DFT results

Calculations on the band of the O-H stretch of OH bonded to Si (the higher in wavenumber of 2 such; one mode per cell) at the reacting site after the step O-SiMe3* + Al2Me6 → O-Al2Me5* + SiMe4 (earlier: SiMe3(NMe2) binds at O-H and loses NMe2 as HNMe2) on hydroxylated α-cristobalite SiO2(101) (single silanols, 4.9 OH/nm²) (lateral cell size 1.6 nm²) with rev-vdW-DF2 (remark: such values missed their lab check in r2SCAN+rVV10; the product may have lower forms) yield a harmonic wavenumber of 3713 cm-1.